| Compound | System | Functional | Remark | O K-edge XAS peak position (5th of 5 peaks) [eV] |
|---|---|---|---|---|
| amorphous indium-gallium oxide (1:2 In:Ga) | O atom (neighbours Ga at 1.81 Å (which has 4 O), In at 2.08 Å (5 O), In at 2.26 Å (5 O); 2.54 Å from the defect) at an O vacancy (charge 0; the missing O was bonded to 2 In and 1 Ga; nearest metals Ga at 1.5 Å, In at 1.8 Å, In at 2.3 Å, Ga at 3.4 Å and Ga at 3.4 Å), 1 eV broadening applied, energy calibrant: measured ZnO peak | r2SCAN with half a core hole | such values missed their lab check; a learned potential made the glass | 542.5 |